Calculated properties

formula, system, theory, isotropic ¹⁷O HFCC [MHz], electron–nuclear dipolar coupling constant T for ¹⁷O (A∥ = A_iso + 2T) [MHz], ¹⁷O quadrupolar coupling constant C_Q [MHz], quadrupole asymmetry parameter, integrated spin magnetization in the atom's Voronoi volume [electrons], s-orbital spin population in the atom's PAW sphere [electrons]
α-aluminum(III) oxide, "Ca substitutional on Al (Ca_Al), charge +1, spin 1, about C1 symmetry, nucleus: O with 3 Al at 1.87 to 1.96 Å, 1 O at 2.13 Å and 1 Ca at 2.16 Å, 2.13 Å from the atom with the most spin", HSE06, -33.3, -38.9, -7.47, 0.26, 0.468, 0.011
A-type lanthanum sesquioxide, "Cr substitutional on La (Cr_La), charge 0, spin 3/2, about Cs symmetry, nucleus: O with 1 Cr at 1.86 Å and 3 La at 2.37 to 2.39 Å, 1.86 Å from the atom with the most spin", HSE06, 1.14, 3.58, -3.43, 0.15, 0.033, -0.001